Relaxed structures from a DFT study of the reaction O-Sn(NMe2)3* + OH → O-Sn(NMe2)2(OH)* + NMe2 (ligand's substitution by a radical; following O-H* + Sn(NMe2)4 → O-Sn(NMe2)3* + HNMe2; the grafted Sn is bonded to one O and one OH of the surface) on hydroxylated rutile SnO2(110), with 4.7 terminal OH and 4.7 bridging OH per nm²

They can include metastable forms and reference structures, such as a clean host or a free molecule. Learned potentials proposed many of the starting structures, and made any amorphous part.

A slab (C6H42N3O109Sn49, net moment 1 μB), relaxed in r2SCAN+rVV10 with the first 90 atoms held:
209
Lattice="11.7086 0 0 4.0184 10.9974 0 0 0 32.5" pbc="T T F"
H 0.828 0.143 6.003
H 3.453 1.976 6.006
H 6.062 3.806 6
H 8.692 5.643 6.003
H 11.317 7.475 6.007
H 13.927 9.304 6.001
O 2.922 1.295 6.444
O 5.537 3.125 6.444
O 8.164 4.962 6.444
O 10.786 6.794 6.445
O 13.402 8.622 6.445
O 4.319 10.459 6.444
H 6.565 1.755 6.693
H 9.187 3.588 6.692
H 11.807 5.422 6.694
H 2.718 7.256 6.695
H 5.341 9.089 6.694
H 7.963 10.921 6.693
O 7.095 1.01 7.107
O 9.716 2.843 7.107
O 12.337 4.676 7.109
O 3.249 6.51 7.108
O 5.871 8.343 7.108
O 8.492 10.176 7.108
O 9.669 0.12 8.24
O 12.29 1.953 8.241
O 3.202 3.786 8.242
O 5.824 5.618 8.24
O 8.445 7.452 8.241
O 11.066 9.284 8.242
Sn 2.659 1.777 8.392
Sn 5.279 3.61 8.392
Sn 7.901 5.443 8.391
Sn 10.522 7.275 8.392
Sn 13.143 9.109 8.392
Sn 4.056 10.942 8.392
Sn 8.5 1.793 8.464
Sn 11.122 3.626 8.466
Sn 2.034 5.459 8.466
Sn 4.655 7.292 8.465
Sn 7.277 9.125 8.466
Sn 9.898 10.958 8.466
O 4.719 1.633 8.638
O 7.339 3.466 8.635
O 9.961 5.299 8.638
O 12.582 7.132 8.638
O 3.494 8.965 8.635
O 6.116 10.798 8.637
O 7.262 0.776 9.745
O 9.883 2.609 9.745
O 12.504 4.442 9.746
O 3.417 6.274 9.746
O 6.038 8.107 9.745
O 8.659 9.94 9.746
O 11.658 0.071 10.449
O 5.192 3.738 10.449
O 7.813 5.57 10.449
O 2.571 1.904 10.45
O 10.434 7.403 10.45
O 13.056 9.236 10.45
Sn 1.314 0.911 11.747
O 5.114 1.058 11.712
Sn 3.936 2.744 11.747
O 7.735 2.891 11.712
Sn 6.556 4.577 11.747
O 10.356 4.724 11.713
Sn 9.178 6.41 11.747
O 12.977 6.557 11.713
Sn 11.799 8.243 11.747
O 3.89 8.39 11.713
Sn 14.42 10.076 11.748
O 6.511 10.223 11.714
Sn 7.173 0.904 11.802
Sn 9.794 2.737 11.802
Sn 12.415 4.57 11.802
Sn 3.328 6.403 11.802
Sn 5.949 8.236 11.802
Sn 8.57 10.069 11.802
O 9.226 0.759 11.857
O 11.847 2.592 11.857
O 2.76 4.425 11.858
O 5.381 6.258 11.858
O 8.002 8.091 11.858
O 10.623 9.924 11.857
O 2.657 1.782 13.054
O 5.278 3.615 13.054
O 7.899 5.448 13.054
O 10.52 7.28 13.054
O 13.141 9.114 13.054
O 4.054 10.947 13.054
O 7.129 0.97 13.842
O 9.74 2.819 13.844
O 12.359 4.648 13.847
O 3.272 6.479 13.845
O 5.9 8.299 13.843
O 8.527 10.134 13.845
O 12.256 1.996 15.031
O 3.168 3.832 15.037
O 5.794 5.663 15.05
O 8.414 7.492 15.036
Sn 11.706 0.022 15.127
O 9.659 0.173 15.053
Sn 2.603 1.849 15.109
Sn 8.472 1.849 15.141
Sn 5.219 3.683 15.106
Sn 7.848 5.514 15.098
Sn 4.621 7.346 15.145
Sn 10.469 7.349 15.092
Sn 7.242 9.171 15.136
Sn 13.101 9.193 15.102
O 11.041 9.329 15.058
Sn 5.844 0.015 15.15
O 4.667 1.695 15.169
O 7.282 3.53 15.195
Sn 11.088 3.677 15.152
O 9.907 5.362 15.192
Sn 13.704 5.51 15.15
O 12.529 7.202 15.202
O 3.453 9.035 15.192
O 6.067 10.853 15.181
O 7.234 0.839 16.427
O 3.361 6.36 16.438
O 8.595 10.002 16.441
O 9.832 2.687 16.45
O 12.444 4.518 16.454
O 5.984 8.193 16.451
O 2.496 1.946 17.143
O 10.359 7.472 17.145
O 11.668 0.146 17.22
O 5.104 3.811 17.161
O 7.754 5.652 17.156
O 13.053 9.323 17.154
O 5.082 1.129 18.158
O 7.682 2.958 18.242
O 10.3 4.797 18.296
O 12.92 6.617 18.262
O 3.843 8.449 18.282
Sn 6.502 4.618 18.413
Sn 9.131 6.463 18.445
Sn 11.771 8.294 18.372
O 6.473 10.244 18.416
Sn 7.117 0.982 18.468
Sn 3.86 2.76 18.465
Sn 9.735 2.817 18.502
Sn 12.367 4.634 18.512
Sn 3.27 6.469 18.479
Sn 5.891 8.303 18.5
Sn 8.544 10.144 18.483
Sn 14.43 10.148 18.481
Sn 1.319 0.974 18.566
O 2.726 4.489 18.645
O 10.62 9.96 18.607
O 9.197 0.804 18.672
O 11.789 2.648 18.709
O 5.349 6.304 18.656
O 7.965 8.135 18.709
O 2.713 1.758 19.788
O 5.308 3.585 19.791
O 7.901 5.414 19.791
O 10.555 7.266 19.78
O 13.154 9.038 19.753
O 4.12 10.883 19.908
H 5.844 2.836 20.186
H 8.433 4.662 20.192
H 11.089 6.523 20.185
H 13.675 8.292 20.162
H 3.978 0.515 20.354
O 6.82 1.436 20.428
O 8.543 10.695 20.424
O 9.389 3.272 20.463
O 12.121 5.138 20.474
O 3.022 6.906 20.462
O 5.443 8.436 20.557
H 6.17 0.78 20.742
H 8.729 2.65 20.806
H 4.932 7.635 20.784
H 11.562 4.475 20.901
H 2.479 6.203 20.85
H 9.847 0.834 21.233
H 12.166 2.113 21.32
H 7.297 10.196 21.391
H 12.377 10.885 21.415
Sn 4.582 9.982 21.791
C 9.322 0.129 21.87
N 14.116 9.932 22.05
N 6.775 10.161 22.288
H 2.872 1.266 22.406
C 11.898 2.081 22.376
H 7.051 8.076 22.44
H 10.882 2.49 22.487
H 12.365 8.896 22.485
H 13.845 7.955 22.701
H 9.107 0.619 22.836
C 13.406 8.946 22.823
N 0.293 0.75 22.902
H 12.579 2.755 22.92
H 8.443 9.069 22.937
C 3.165 0.395 22.99
C 7.354 8.976 22.964
H 4.252 0.393 23.106
O 4.651 8.627 23.269
H 3.798 8.264 23.509
H 13.385 9.21 23.893
H 2.698 0.438 23.973
H 7.001 8.925 23.991
C 11.618 0.65 24.281
H 10.563 0.942 24.434
H 4.068 10.63 24.649
H 0.51 1.335 24.898

A slab (C4H36N2O109Sn49), relaxed in r2SCAN+rVV10 with the first 90 atoms held:
200
Lattice="11.7086 0 0 4.0184 10.9974 0 0 0 32.5" pbc="T T F"
H 0.828 0.143 6.003
H 3.453 1.976 6.006
H 6.062 3.806 6
H 8.692 5.643 6.003
H 11.317 7.475 6.007
H 13.927 9.304 6.001
O 2.922 1.295 6.444
O 5.537 3.125 6.444
O 8.164 4.962 6.444
O 10.786 6.794 6.445
O 13.402 8.622 6.445
O 4.319 10.459 6.444
H 6.565 1.755 6.693
H 9.187 3.588 6.692
H 11.807 5.422 6.694
H 2.718 7.256 6.695
H 5.341 9.089 6.694
H 7.963 10.921 6.693
O 7.095 1.01 7.107
O 9.716 2.843 7.107
O 12.337 4.676 7.109
O 3.249 6.51 7.108
O 5.871 8.343 7.108
O 8.492 10.176 7.108
O 9.669 0.12 8.24
O 12.29 1.953 8.241
O 3.202 3.786 8.242
O 5.824 5.618 8.24
O 8.445 7.452 8.241
O 11.066 9.284 8.242
Sn 2.659 1.777 8.392
Sn 5.279 3.61 8.392
Sn 7.901 5.443 8.391
Sn 10.522 7.275 8.392
Sn 13.143 9.109 8.392
Sn 4.056 10.942 8.392
Sn 8.5 1.793 8.464
Sn 11.122 3.626 8.466
Sn 2.034 5.459 8.466
Sn 4.655 7.292 8.465
Sn 7.277 9.125 8.466
Sn 9.898 10.958 8.466
O 4.719 1.633 8.638
O 7.339 3.466 8.635
O 9.961 5.299 8.638
O 12.582 7.132 8.638
O 3.494 8.965 8.635
O 6.116 10.798 8.637
O 7.262 0.776 9.745
O 9.883 2.609 9.745
O 12.504 4.442 9.746
O 3.417 6.274 9.746
O 6.038 8.107 9.745
O 8.659 9.94 9.746
O 11.658 0.071 10.449
O 5.192 3.738 10.449
O 7.813 5.57 10.449
O 2.571 1.904 10.45
O 10.434 7.403 10.45
O 13.056 9.236 10.45
Sn 1.314 0.911 11.747
O 5.114 1.058 11.712
Sn 3.936 2.744 11.747
O 7.735 2.891 11.712
Sn 6.556 4.577 11.747
O 10.356 4.724 11.713
Sn 9.178 6.41 11.747
O 12.977 6.557 11.713
Sn 11.799 8.243 11.747
O 3.89 8.39 11.713
Sn 14.42 10.076 11.748
O 6.511 10.223 11.714
Sn 7.173 0.904 11.802
Sn 9.794 2.737 11.802
Sn 12.415 4.57 11.802
Sn 3.328 6.403 11.802
Sn 5.949 8.236 11.802
Sn 8.57 10.069 11.802
O 9.226 0.759 11.857
O 11.847 2.592 11.857
O 2.76 4.425 11.858
O 5.381 6.258 11.858
O 8.002 8.091 11.858
O 10.623 9.924 11.857
O 2.657 1.782 13.054
O 5.278 3.615 13.054
O 7.899 5.448 13.054
O 10.52 7.28 13.054
O 13.141 9.114 13.054
O 4.054 10.947 13.054
O 7.122 0.97 13.848
O 9.747 2.806 13.845
O 12.369 4.639 13.847
O 3.279 6.468 13.846
O 5.902 8.302 13.845
O 8.528 10.138 13.849
O 12.263 1.997 15.049
O 5.799 5.664 15.049
Sn 11.698 0.016 15.1
O 9.645 0.162 15.056
Sn 2.607 1.845 15.1
Sn 8.467 1.844 15.15
Sn 5.229 3.683 15.095
O 3.172 3.825 15.054
Sn 7.854 5.516 15.097
Sn 4.619 7.341 15.147
Sn 10.475 7.349 15.107
O 8.422 7.497 15.053
Sn 7.247 9.177 15.145
Sn 13.093 9.182 15.111
O 11.04 9.327 15.06
Sn 5.842 0.01 15.166
O 4.666 1.696 15.184
O 7.289 3.53 15.182
Sn 11.089 3.68 15.151
O 9.913 5.365 15.182
Sn 13.709 5.509 15.154
O 12.533 7.197 15.193
O 3.443 9.027 15.188
O 6.065 10.858 15.179
O 7.219 0.843 16.446
O 9.833 2.693 16.444
O 3.355 6.36 16.449
O 5.974 8.204 16.441
O 12.44 4.537 16.456
O 8.588 10.017 16.464
O 5.143 3.803 17.142
O 7.785 5.638 17.148
O 11.637 0.12 17.158
O 2.52 1.933 17.158
O 10.407 7.465 17.173
O 13.027 9.291 17.179
O 5.074 1.115 18.228
O 7.68 2.949 18.241
O 10.312 4.792 18.286
O 3.828 8.428 18.33
Sn 3.908 2.776 18.414
Sn 6.532 4.616 18.415
Sn 9.147 6.462 18.443
O 12.954 6.629 18.355
O 6.454 10.255 18.372
Sn 1.277 0.955 18.464
Sn 7.131 0.967 18.5
Sn 9.739 2.817 18.497
Sn 12.369 4.639 18.516
Sn 3.296 6.44 18.509
Sn 5.896 8.293 18.482
Sn 11.78 8.295 18.467
Sn 8.525 10.137 18.537
Sn 14.407 10.138 18.451
O 9.208 0.823 18.629
O 2.725 4.433 18.595
O 5.38 6.289 18.574
O 10.592 9.957 18.646
O 11.817 2.638 18.664
O 7.972 8.129 18.674
O 2.714 1.733 19.802
O 5.307 3.573 19.777
O 7.918 5.414 19.787
O 10.555 7.242 19.816
O 13.105 9.231 19.788
O 4.106 10.911 19.79
H 3.309 0.988 20.164
H 5.84 2.828 20.186
H 8.448 4.657 20.193
H 11.082 6.501 20.231
O 6.857 1.444 20.448
O 9.41 3.306 20.439
O 12.145 5.089 20.477
O 3.306 6.521 20.523
O 5.553 8.388 20.51
O 8.339 10.732 20.455
H 5.086 7.559 20.716
H 13.541 8.972 20.65
H 6.261 0.787 20.843
H 8.85 2.633 20.856
H 11.626 4.403 20.92
H 2.653 5.895 20.869
H 7.714 10.242 21.058
H 11.24 2.308 21.511
H 3.221 7.91 21.456
Sn 4.563 10.077 21.644
O 14.753 8.805 21.836
H 9.378 0.707 21.982
H 1.131 2.016 22.204
C 11.77 1.937 22.398
N 6.507 10.098 22.404
H 2.891 1.167 22.548
H 6.54 7.994 22.612
N 11.383 0.577 22.749
C 9.938 0.489 22.907
C 2.872 0.28 23.182
H 11.532 2.612 23.232
C 6.811 8.884 23.175
H 13.667 10.495 23.249
H 7.89 8.846 23.359
H 3.891 0.127 23.553
H 9.62 1.222 23.66
H 2.218 0.473 24.041
H 6.308 8.861 24.152

A slab (C4H36N2O109Sn49), relaxed in r2SCAN+rVV10 with the first 90 atoms held:
200
Lattice="11.7086 0 0 4.0184 10.9974 0 0 0 32.5" pbc="T T F"
H 0.828 0.143 6.003
H 3.453 1.976 6.006
H 6.062 3.806 6
H 8.692 5.643 6.003
H 11.317 7.475 6.007
H 13.927 9.304 6.001
O 2.922 1.295 6.444
O 5.537 3.125 6.444
O 8.164 4.962 6.444
O 10.786 6.794 6.445
O 13.402 8.622 6.445
O 4.319 10.459 6.444
H 6.565 1.755 6.693
H 9.187 3.588 6.692
H 11.807 5.422 6.694
H 2.718 7.256 6.695
H 5.341 9.089 6.694
H 7.963 10.921 6.693
O 7.095 1.01 7.107
O 9.716 2.843 7.107
O 12.337 4.676 7.109
O 3.249 6.51 7.108
O 5.871 8.343 7.108
O 8.492 10.176 7.108
O 9.669 0.12 8.24
O 12.29 1.953 8.241
O 3.202 3.786 8.242
O 5.824 5.618 8.24
O 8.445 7.452 8.241
O 11.066 9.284 8.242
Sn 2.659 1.777 8.392
Sn 5.279 3.61 8.392
Sn 7.901 5.443 8.391
Sn 10.522 7.275 8.392
Sn 13.143 9.109 8.392
Sn 4.056 10.942 8.392
Sn 8.5 1.793 8.464
Sn 11.122 3.626 8.466
Sn 2.034 5.459 8.466
Sn 4.655 7.292 8.465
Sn 7.277 9.125 8.466
Sn 9.898 10.958 8.466
O 4.719 1.633 8.638
O 7.339 3.466 8.635
O 9.961 5.299 8.638
O 12.582 7.132 8.638
O 3.494 8.965 8.635
O 6.116 10.798 8.637
O 7.262 0.776 9.745
O 9.883 2.609 9.745
O 12.504 4.442 9.746
O 3.417 6.274 9.746
O 6.038 8.107 9.745
O 8.659 9.94 9.746
O 11.658 0.071 10.449
O 5.192 3.738 10.449
O 7.813 5.57 10.449
O 2.571 1.904 10.45
O 10.434 7.403 10.45
O 13.056 9.236 10.45
Sn 1.314 0.911 11.747
O 5.114 1.058 11.712
Sn 3.936 2.744 11.747
O 7.735 2.891 11.712
Sn 6.556 4.577 11.747
O 10.356 4.724 11.713
Sn 9.178 6.41 11.747
O 12.977 6.557 11.713
Sn 11.799 8.243 11.747
O 3.89 8.39 11.713
Sn 14.42 10.076 11.748
O 6.511 10.223 11.714
Sn 7.173 0.904 11.802
Sn 9.794 2.737 11.802
Sn 12.415 4.57 11.802
Sn 3.328 6.403 11.802
Sn 5.949 8.236 11.802
Sn 8.57 10.069 11.802
O 9.226 0.759 11.857
O 11.847 2.592 11.857
O 2.76 4.425 11.858
O 5.381 6.258 11.858
O 8.002 8.091 11.858
O 10.623 9.924 11.857
O 2.657 1.782 13.054
O 5.278 3.615 13.054
O 7.899 5.448 13.054
O 10.52 7.28 13.054
O 13.141 9.114 13.054
O 4.054 10.947 13.054
O 7.121 0.972 13.849
O 9.744 2.809 13.847
O 12.365 4.642 13.848
O 3.276 6.47 13.846
O 5.902 8.307 13.845
O 8.527 10.14 13.85
O 9.646 0.165 15.048
O 12.262 1.997 15.046
O 5.797 5.665 15.044
O 8.419 7.496 15.045
Sn 11.697 0.018 15.104
Sn 2.605 1.848 15.103
Sn 5.228 3.685 15.095
O 3.171 3.828 15.053
Sn 7.851 5.517 15.098
Sn 4.619 7.343 15.142
Sn 10.472 7.35 15.1
Sn 7.248 9.178 15.146
Sn 13.095 9.187 15.108
O 11.041 9.328 15.061
Sn 5.843 0.013 15.167
O 4.665 1.698 15.188
Sn 8.467 1.845 15.15
O 7.288 3.531 15.189
Sn 11.087 3.678 15.152
O 9.91 5.364 15.19
Sn 13.706 5.51 15.153
O 12.532 7.199 15.197
O 3.445 9.028 15.189
O 6.065 10.859 15.19
O 7.224 0.843 16.448
O 3.362 6.357 16.446
O 5.979 8.193 16.442
O 9.835 2.684 16.452
O 12.445 4.524 16.454
O 8.593 10.014 16.464
O 5.136 3.818 17.145
O 11.627 0.13 17.168
O 2.508 1.951 17.163
O 7.767 5.649 17.153
O 10.385 7.47 17.159
O 13.033 9.312 17.174
O 5.071 1.124 18.206
O 7.682 2.953 18.241
O 10.306 4.791 18.286
O 12.933 6.626 18.29
O 3.836 8.438 18.307
Sn 3.903 2.785 18.416
Sn 6.525 4.621 18.423
Sn 9.142 6.463 18.443
Sn 11.769 8.298 18.425
O 6.458 10.262 18.361
Sn 1.275 0.954 18.473
Sn 7.121 0.978 18.5
Sn 9.739 2.811 18.505
Sn 12.364 4.643 18.51
Sn 3.28 6.458 18.498
Sn 5.898 8.299 18.479
Sn 8.528 10.143 18.534
Sn 14.412 10.137 18.472
O 2.728 4.454 18.633
O 5.357 6.293 18.633
O 10.602 9.964 18.646
O 9.199 0.807 18.669
O 11.816 2.642 18.679
O 7.972 8.134 18.674
O 2.72 1.733 19.803
O 5.306 3.575 19.78
O 7.915 5.415 19.791
O 10.553 7.253 19.796
O 13.138 9.117 19.811
O 4.112 10.898 19.814
H 3.331 0.988 20.154
H 5.84 2.825 20.187
H 8.445 4.659 20.197
H 11.084 6.516 20.215
H 13.618 8.428 20.321
O 6.832 1.455 20.446
O 9.409 3.307 20.445
O 8.366 10.766 20.438
O 12.15 5.134 20.467
O 3.067 6.778 20.491
O 5.588 8.453 20.504
H 6.221 0.803 20.825
H 2.467 6.104 20.846
H 5.119 7.644 20.76
H 8.855 2.634 20.868
H 11.649 4.453 20.937
H 7.755 10.301 21.093
H 11.364 2.4 21.435
Sn 4.7 10.141 21.7
H 3.4 7.989 21.812
H 9.53 0.814 22.029
H 1.278 2.146 22.091
C 11.924 2.068 22.318
O 3.442 8.792 22.359
N 6.663 10.171 22.405
H 3.008 1.244 22.573
H 6.702 8.065 22.582
N 11.556 0.722 22.726
C 10.12 0.624 22.94
H 11.699 2.769 23.134
C 3.03 0.347 23.191
C 6.966 8.948 23.162
H 13.874 10.633 23.31
H 8.043 8.913 23.354
H 4.063 0.212 23.531
H 9.821 1.373 23.685
H 2.396 0.512 24.07
H 6.449 8.907 24.13

A slab (C4H36N2O109Sn49), relaxed in r2SCAN+rVV10 with the first 90 atoms held:
200
Lattice="11.7086 0 0 4.0184 10.9974 0 0 0 32.5" pbc="T T F"
H 0.828 0.143 6.003
H 3.453 1.976 6.006
H 6.062 3.806 6
H 8.692 5.643 6.003
H 11.317 7.475 6.007
H 13.927 9.304 6.001
O 2.922 1.295 6.444
O 5.537 3.125 6.444
O 8.164 4.962 6.444
O 10.786 6.794 6.445
O 13.402 8.622 6.445
O 4.319 10.459 6.444
H 6.565 1.755 6.693
H 9.187 3.588 6.692
H 11.807 5.422 6.694
H 2.718 7.256 6.695
H 5.341 9.089 6.694
H 7.963 10.921 6.693
O 7.095 1.01 7.107
O 9.716 2.843 7.107
O 12.337 4.676 7.109
O 3.249 6.51 7.108
O 5.871 8.343 7.108
O 8.492 10.176 7.108
O 9.669 0.12 8.24
O 12.29 1.953 8.241
O 3.202 3.786 8.242
O 5.824 5.618 8.24
O 8.445 7.452 8.241
O 11.066 9.284 8.242
Sn 2.659 1.777 8.392
Sn 5.279 3.61 8.392
Sn 7.901 5.443 8.391
Sn 10.522 7.275 8.392
Sn 13.143 9.109 8.392
Sn 4.056 10.942 8.392
Sn 8.5 1.793 8.464
Sn 11.122 3.626 8.466
Sn 2.034 5.459 8.466
Sn 4.655 7.292 8.465
Sn 7.277 9.125 8.466
Sn 9.898 10.958 8.466
O 4.719 1.633 8.638
O 7.339 3.466 8.635
O 9.961 5.299 8.638
O 12.582 7.132 8.638
O 3.494 8.965 8.635
O 6.116 10.798 8.637
O 7.262 0.776 9.745
O 9.883 2.609 9.745
O 12.504 4.442 9.746
O 3.417 6.274 9.746
O 6.038 8.107 9.745
O 8.659 9.94 9.746
O 11.658 0.071 10.449
O 5.192 3.738 10.449
O 7.813 5.57 10.449
O 2.571 1.904 10.45
O 10.434 7.403 10.45
O 13.056 9.236 10.45
Sn 1.314 0.911 11.747
O 5.114 1.058 11.712
Sn 3.936 2.744 11.747
O 7.735 2.891 11.712
Sn 6.556 4.577 11.747
O 10.356 4.724 11.713
Sn 9.178 6.41 11.747
O 12.977 6.557 11.713
Sn 11.799 8.243 11.747
O 3.89 8.39 11.713
Sn 14.42 10.076 11.748
O 6.511 10.223 11.714
Sn 7.173 0.904 11.802
Sn 9.794 2.737 11.802
Sn 12.415 4.57 11.802
Sn 3.328 6.403 11.802
Sn 5.949 8.236 11.802
Sn 8.57 10.069 11.802
O 9.226 0.759 11.857
O 11.847 2.592 11.857
O 2.76 4.425 11.858
O 5.381 6.258 11.858
O 8.002 8.091 11.858
O 10.623 9.924 11.857
O 2.657 1.782 13.054
O 5.278 3.615 13.054
O 7.899 5.448 13.054
O 10.52 7.28 13.054
O 13.141 9.114 13.054
O 4.054 10.947 13.054
O 7.123 0.972 13.849
O 9.746 2.806 13.844
O 12.373 4.641 13.847
O 3.277 6.466 13.848
O 5.9 8.3 13.845
O 8.528 10.139 13.846
O 12.262 1.996 15.049
O 5.798 5.662 15.05
Sn 11.697 0.016 15.099
O 9.644 0.162 15.054
Sn 2.606 1.847 15.099
Sn 5.231 3.681 15.097
Sn 11.089 3.681 15.146
O 3.175 3.827 15.057
Sn 7.853 5.517 15.097
Sn 4.616 7.336 15.148
Sn 10.474 7.351 15.106
O 8.42 7.498 15.052
Sn 7.245 9.179 15.14
Sn 13.095 9.181 15.111
O 11.042 9.328 15.057
Sn 5.845 0.01 15.162
O 4.666 1.694 15.183
Sn 8.467 1.844 15.152
O 7.29 3.531 15.183
O 9.911 5.367 15.182
Sn 13.711 5.511 15.165
O 12.531 7.197 15.193
O 3.444 9.026 15.188
O 6.065 10.858 15.175
O 9.832 2.694 16.443
O 12.437 4.535 16.45
O 5.974 8.201 16.435
O 7.214 0.847 16.45
O 3.353 6.373 16.465
O 8.597 10.01 16.456
O 5.151 3.793 17.144
O 11.631 0.111 17.155
O 2.522 1.932 17.154
O 7.782 5.644 17.15
O 10.402 7.474 17.172
O 13.032 9.29 17.178
O 5.068 1.11 18.25
O 7.683 2.952 18.253
O 10.312 4.793 18.275
O 12.949 6.626 18.34
O 6.466 10.263 18.313
Sn 3.905 2.777 18.415
Sn 6.53 4.62 18.421
Sn 9.152 6.461 18.439
O 3.838 8.43 18.394
Sn 1.277 0.95 18.45
Sn 7.131 0.969 18.506
Sn 9.742 2.818 18.498
Sn 12.368 4.638 18.506
Sn 3.299 6.434 18.544
Sn 5.892 8.291 18.467
Sn 11.784 8.294 18.468
Sn 8.524 10.137 18.522
Sn 14.403 10.139 18.458
O 9.206 0.826 18.631
O 2.718 4.423 18.57
O 5.378 6.291 18.568
O 10.589 9.957 18.649
O 11.818 2.636 18.652
O 7.973 8.13 18.704
O 2.7 1.733 19.801
O 5.304 3.574 19.775
O 7.925 5.417 19.79
O 10.554 7.242 19.816
O 13.102 9.228 19.793
O 4.104 10.92 19.785
H 3.274 0.991 20.179
H 5.835 2.833 20.191
H 8.457 4.663 20.196
H 11.083 6.499 20.226
O 9.445 3.321 20.443
O 6.863 1.445 20.454
O 12.135 5.093 20.468
O 3.204 6.448 20.539
O 5.649 8.501 20.486
O 8.323 10.714 20.466
H 13.585 8.935 20.631
H 2.439 5.921 20.815
H 6.281 0.783 20.856
H 8.91 2.644 20.883
H 11.612 4.41 20.91
H 6.502 8.492 20.945
H 7.831 10.148 21.093
H 11.501 2.263 21.401
H 3.286 7.853 21.388
Sn 4.541 10.058 21.638
H 9.47 0.726 21.658
O 14.767 8.754 21.749
C 11.827 1.916 22.391
H 1.207 1.963 22.423
N 6.404 9.885 22.607
C 9.888 0.538 22.661
N 11.345 0.577 22.712
H 3.031 0.894 22.659
H 5.943 7.852 23.019
H 13.538 10.566 22.997
H 11.439 2.626 23.132
C 2.851 0.063 23.342
H 9.489 1.31 23.331
C 6.335 8.737 23.527
H 7.825 10.817 23.821
H 7.344 8.501 23.884
H 2.153 0.391 24.123
H 5.708 8.932 24.408
